Q: What does r2SCAN+rVV10 give for In₄Er₃Li (P4/mmm, tetragonal) (face: (0 0 1))?
A: The surface energy of the most stable (001) termination is 0.59 J/m2 and the work function of the most stable (001) termination is 3.04 eV.

Q: What does r2SCAN+rVV10 give for Ga₂CuNb (P4/mmm, tetragonal) (face: (0 0 1))?
A: The surface energy of the most stable (001) termination is 1.54 J/m2 and the work function of the most stable (001) termination is 4.38 eV.

Q: What does r2SCAN meta-GGA give for α-manganese molybdate (face: (0 0 1))?
A: The surface energy of the most stable (001) termination is 0.40 J/m2.